Calculated properties

Crystal & Symmetry & System & Theory & Remark & Result & experimental value \\
\hline
CoTe & P63/mmc & - & r2SCAN+SOC & - & volume 17.3 Å³ per atom & - \\
Bi2Mg2Sr & P-3m1 & - & HSE06@PBE & - & theoretical energy band gap 1.04 eV & - \\
cubic NiRbF3 & - & in the KNiF3 lattice & r2SCAN & - & frequency of the highest optical mode at Γ in the computed cell 533.3 cm⁻¹; largest on-site spin moment 1.699 μ_B & - \\
ZnSiPBi & R3m & pressure: 0.5 GPa & AM05 & - & volume 24.3 Å³ per atom & - \\
thortveitite-type In2Ge2O7 & C2/m & +2% [010] uniaxial strain & GW (G₀W₀@PBE) & - & theoretical direct band gap 3.585 eV & unstrained In2Ge2O7 (C2/m): band gap = 4.43 eV \\
ordered In0.5Ga0.5AlSe3 & Cm & ε_biax = +2.4% in the (001) plane & r2SCAN & doubtful & hole effective mass (harmonic mean over directions) 0.796 m0 & - \\
SnS & - & ultrathin sheet, in the SnSe lattice & PBEsol & - & theoretical energy band gap 1.38 eV & - \\
SnZnCu2O4 & P-3m1 & pressure: 8 GPa & LDA & - & degree of spin polarisation around EF -25.24 %; largest on-site spin moment 0.142 μ_B & - \\
ordered W0.5Mo0.5PBr & P-6m2 & pressure: 0.5 GPa & r2SCAN+rVV10 & - & D(E) averaged from about 0.2 eV below to about 0.2 eV above EF 0.987 states/eV per atom & - \\
AlAgPCl & R3m & - & PBE+D3(BJ) & - & lowest q = 0 optical phonon frequency ν_opt (minus sign if imaginary) -84.12 cm⁻¹ & - \\
VHfTi2Si8 & C222 & - & r2SCAN & - & crystallographic density Dx 5.395 g/cm³; average nearest-neighbor distance 2.512 Å; unit-cell parameter a 8.259 Å; length of lattice vector b 8.552 Å; c-axis length 4.792 Å; mean Hf-site bond distance (CN = 10) 2.737 Å & - \\
In2GaAsSb2 & Imm2 & +2.4% biaxial strain in the (010) plane & r2SCAN & without LO-TO splitting & highest optical phonon frequency at Γ 215 cm⁻¹ & - \\
ordered Hf0.5Ti0.5O2 & I-4m2 & ε_biax = +2.4% in the (001) plane & LDA & - & volume 12.5 Å³ per atom & - \\
W3Ge2Si4 & Fmm2 & +2.4% strain along the [010] axis, no transverse cell relaxation & PBEsol & - & average nearest-neighbor distance 2.617 Å; minimum first-shell distance around W 2.621 Å; maximum first-shell W–neighbour separation r_max 2.729 Å & - \\
CoCdBr4 & - & ultrathin sheet, biaxial in-plane strain ε = +2% & r2SCAN & - & IP 6.99 eV & - \\
Bi3SbS6 & - & ultrathin sheet & HSE06@PBE & doubtful & IP 6.52 eV & - \\